With RPBE//rev-vdW-DF2, we obtain for the reaction Al(CH3CH(CH2)CH3)2(CH3O)* → Al(CH3CH(CH2)CH3)2* + CH3O* on Al-terminated D023-ZrAl3(110) an activation energy from the adsorbed reactant of 0.62 eV and an apparent activation energy relative to the gas-phase reactant of -0.02 eV. Calculations on vacancy-mediated migration of Ni in ruthenium monosilicide in Pm-3m (replacing silicon, with a silicon-site vacancy as its partner) with r²SCAN yield a Bader charge on Ni at the saddle point of 0.18 e, a local magnetic moment on Ni in the transition state of 0.95 μB, a relaxation volume at the saddle point of 0.5 Å3 and a shortest Ni–Ru separation in the transition-state geometry of 2.31 Å. Calculations on an interstitial C atom (C_i) in elemental silicon (μ_tot(q = +1) = 1 μB, μ_tot(q = 0) = 0 μB) with r2SCAN + one-dimensional multiphonon theory with HSE06 coupling (remark: other routes probably dominate; such values missed their lab check badly, and real capture can be far faster) yield a direct multiphonon electron capture cross-section at 300 K, charge state +1 of 2.1e-21 cm². Calculations on the vapor-phase oxidative addition (OA) step Mo(CH2CHCHCH2)2 + H2O → MoH(CH2CHCHCH2)2(OH) with PBE0-D3(BJ)//ωB97X-D3(BJ) (remark: the same calculation in ωB97M-V missed its lab check on transition metals' reaction enthalpies) yield a heat of reaction ΔH at 298 K of -97.1 kJ mol⁻¹.